DFT results

Ga₃InSr₄ (space group #25) by r2SCAN -> electron occupation of the 4p subshell per gallium atom 2.8, mean energy of the filled gallium 4p states measured from the Fermi level -1.40 eV
Ta6WAl (space group Pm-3) by r2SCAN -> DOS at EF with SOC 0.86 per eV per atom, cohesive energy Ec including the spin-orbit interaction 7.14 eV per atom
Ag₂Ba₃Sb₄ (space group #12) by r2SCAN+rVV10 -> compression modulus 40 GPa
Bi₂RuZr₃Y₃ (space group #189) by r2SCAN+rVV10 -> ρ × λ (worst axis) 40.8 ×10⁻¹⁶ Ω m², transport spin polarization 34 %
VSrCsI₆ (space group #5) by r2SCAN+U+rVV10 -> spontaneous magnetization 0.053 T
W₂TiAlO₈ (space group #2) by r2SCAN+U -> electron effective mass at 4° from [11̄0] 1.8 mₑ, electron effective mass at 2° from [110] 4.2 mₑ
ZrCs₂I₅Br (space group #107) by r2SCAN+rVV10 shifted to the HSE06 gap -> n(0) 2.09, optical permittivity ε_opt 4.39, real part of the complex refractive index at 589 nm 2.26, birefringence Δn at long wavelengths 0.037, birefringence value (Δn) at λ = 589 nm 0.058, direct absorption edge (α = 1 μm⁻¹) 2.72 eV
V₃Mn₂O₈ (space group #12) by r2SCAN+U -> V–O nearest-neighbor distance 1.84 Å, Mn–O nearest-neighbor distance 2.09 Å